{"formula": "Ta-Nb-Ru compound Ta2Nb2Ru", "sg": "I4/mmm", "xc": "AM05", "remark": "doubtful: it includes the strain energy of another functional's geometry", "E_f [eV per atom]": -0.22}